Computed values

## Mg2Zr2Ti (I4/mmm), (110) surface, 6.4 Å film
PBEsol results
calculated Eg: 0.00 eV

## PtPd5(100) (C2/m, #12), 4.5 Å thick
PBEsol results
calculated Eg: 0.00 eV

## MgSc4C2S(11-20) (P-6m2, #187), 8.4 Å thick
HSE06 results
calculated Eg: 0.00 eV

## AuAg6Zn2, film, in (110) orientation,, thickness: approx. 11 Å, indexing: ordered cell, substitution: Pd for outermost Ag
HSE06 results
calculated Eg: 0.00 eV